Simulation summary

We ran r²SCAN on CeThO₄ [P4/mmm, no. 123] and found that its effective mass of holes in the a–b plane is 1.3 m₀ and its c-axis hole effective mass is 1.1 m₀.